Simulation summary

- rhombohedral YIn₇O₁₂ (#146): HSE06 hybrid DFT computed electronic band gap 3.10 eV